First-principles data

compound	system	theory	⟨q_Bader⟩ over 2 O atoms at 2.9 Å from the defect centre [e]	atoms-in-molecules (AIM) charge of one oxygen atom 3.0 Å from the defect's center [e]	atoms-in-molecules (AIM) charge of one silicon atom 3.5 Å from the defect's center [e]	atoms-in-molecules (AIM) charge of one oxygen atom 4.2 Å from the defect's center [e]	atoms-in-molecules (AIM) charge of one silicon atom 4.3 Å from the defect's center [e]	atoms-in-molecules (AIM) charge of one oxygen atom 4.3 Å from the defect's center [e]
α-quartz SiO2	nearest-neighbor H(i)–V(Si) pair, charge state -3	r²SCAN	-1.62	-1.52	3.20	-1.62	3.25	-1.55